Sr2BiNbO6 (C2/m) by SevenNet-0 (machine-learned potential) => formation energy -2.47 eV atom⁻¹